LDA gives a neutral V_Se center (site 3 of 4) in monoclinic Ba2SiSe5 [Cm, #8] (32-atom supercell, referenced to the pure elements) (remark: doubtful: it includes the strain energy of another functional's geometry) an E_form of 0.4 eV.
PET-MAD-S 1.6 (machine-learned potential) gives a monoclinic In4Cu2Sr3(110) slab [C2/m, #12] (film 12.9 angstroms in thickness) (remark: doubtful: the cells may differ in a second way, such as a distortion that only some of them made, so their differences needn't come from the stated change) an E_surf of 0.8 J/m^2.
r2SCAN+rVV10 predicts that a neutral V_S center (next to 1 Al, 2 Cr and 1 Zn) in orthorhombic AlCrZnS4 [Imma, #74] (28-atom simulation cell) has a M_tot per cell of 12 Bohr magnetons and a maximum local spin moment of 2.936 Bohr magnetons.
r2SCAN predicts that rhombohedral BiScPbSrO6 [R3, #146] has a hole eff. mass (directional harmonic avg.) of 1.703 m_0, a shear modulus (VRH average) of 49.40 GPa, a Hill-averaged Young's modulus of 131.4 GPa, a max. Γ phonon freq. (computed cell) of 697.1 cm⁻¹, a Poisson's ratio ν_H in the Hill approximation of 0.330 and a longitudinal acoustic velocity (polycrystalline average) of 5.067 km s⁻¹.
r2SCAN predicts that a rhombohedral RhFrF6(11-20) slab [R-3, #148] (film 4.0 angstroms in thickness) has a conduction band minimum below the vacuum level of 7.2 eV.
GAM predicts that the (11-20) surface of Co3Pt3Ni [R3m] (6.6 Å film) has a workfunction of 4.6 eV.
PBEsol predicts that a neutral Pt_Ni center (next to 4 Co, 4 Ni and 4 Pt) in tetragonal Ni3Pt2Co3 [P-4m2, #115] (32-atom simulation cell) has a mean density of states in a window of roughly ±0.4 eV centred on E_F of 1.222 states/eV per atom, a spin polarization near E_F of -51.58 %, a M_tot per cell of 31.68 Bohr magnetons and a maximum local spin moment of 1.832 Bohr magnetons.
BEEF-vdW gives a neutral Al vacancy in Fe5GaAl2 [I4/mmm] (32-atom cell, from the pure elements) (remark: doubtful: it includes the strain energy of another functional's geometry) an E_form of 2.3 eV.
r2SCAN gives chalcopyrite lithium gallium selenide a strong-absorption onset (α = 10 μm⁻¹) of 3.369 eV, an optical reflectivity at a wavelength of 589 nm of 19.36 %, a n(589 nm) of 2.571, an optical constant k at λ = 589 nm of 0.000, a n(193 nm) of 2.171 and an optical constant k at λ = 193 nm of 1.714.
PBEsol predicts that tetragonal InPd2Yb2 [P4/mbm, #127] has a mean density of states in a window of roughly ±0.4 eV centred on E_F of 0.361 states/eV per atom.
HISS predicts that a (001) surface slab of ZrSc2N3 (~10 Å slab cut parallel to the {110} planes of the cubic parent structure) has a mean density of states in a window of roughly ±0.2 eV centred on E_F of 0.268 states/eV per atom.
r2SCAN+SOC predicts that rhombohedral AgPt3Sc4 [R-3m, #166] has a mean density of states in a window of roughly ±0.4 eV centred on E_F of 0.595 states/eV per atom.
HSE06 predicts that a neutral V_Pt center in tetragonal AuPt [P4/nmm, #129] (in the platinum-rich limit, using a cell of 36 atoms) (remark: doubtful: it includes the strain energy of another functional's geometry) has an E_form of 1.2 eV.
PBEsol gives a P_Se center in tetragonal ordered Mg0.5Cd0.5Se [P-4m2, #115] (substituted fraction x = 1/16) a ΔE_sub of 2.6 eV.
r2SCAN gives Mg2Hf2Ti [I4/mmm] an a of 3.021 Å and a c-axis lattice parameter of 23.26 Å.
r2SCAN gives an orthorhombic CsHO(110) slab [Pnma, #62] (film 9.2 angstroms in thickness) an E_surf of 0.2 J/m^2.
PBEsol predicts that a tetragonal PdRb2H2(001) slab [I4/mmm, #139] (film 19.0 angstroms in thickness) has a theoretical direct gap E_g,dir of 1.221 eV.
PBEsol predicts that rhombohedral Fe3Ti2As2 [R3m, #160] has an a of 3.984 Å and a c-axis lattice parameter of 19.37 Å.
HSE06 gives an As_Se center (site 2 of 2) in trigonal Cd3SSe2 [P31m, #157] (substituted fraction x = 1/12) (remark: doubtful) a M_tot per cell of 1 Bohr magnetons and a maximum local spin moment of 0.215 Bohr magnetons.
r2SCAN predicts that Na substituting for Al in Pt3Al [I4/mcm] (1 in 8) has a ΔE_sub of 2.7 eV.
r2SCAN predicts that monoclinic NaSO2Br [P21/m, #11] (remark: doubtful: it relaxed to a cell whose proportions differ from the given one's by over 8%) has a hole eff. mass (directional harmonic avg.) of 2.355 m_0, a shear modulus (VRH average) of 3.92 GPa, a Hill-averaged Young's modulus of 10.72 GPa, a Poisson's ratio ν_H in the Hill approximation of 0.366 and a longitudinal acoustic velocity (polycrystalline average) of 2.666 km s⁻¹.
r2SCAN gives a neutral Rh_Pd center in cubic Pd3Rh [Pm-3m, #221] (32-atom simulation cell) an average outward movement of the atoms coordinating the defect site of -0.019 Å and a greatest distance moved by any host atom of 0.040 Å.
PBEsol+DMFT gives a trigonal Co2Fe(11-20) slab [P-3m1, #164] (film 7.9 angstroms in thickness) a theoretical E_gap of 0.0 eV.
LDA predicts that Ge substituting for Bi in Ba2SrNBi [P2/m] (1 in 6) (remark: doubtful: it includes the strain energy of another functional's geometry) has a ΔE_sub of 1.7 eV.